Calculated properties

r2SCAN meta-GGA run on cubic BN (F-43m), point defect F_N, zero net charge (remark: rough, as a distortion around the defect is nearly unstable) finished: stretching force constant between F and B (the nearest B) = -0.2 eV/Å², stretching force constant between F and B (the 2nd to 4th nearest B) = -1.9 eV/Å²